Compound; Method; Remark; Separation energy per unit area with respect to the crystal's relaxed free surfaces [J/m^2]
symmetric [1-210] tilt GB on the (10-16) plane in hcp Zr; DFT (r2SCAN); "not checked against measurements; r2SCAN puts another bulk phase lower"; 2.95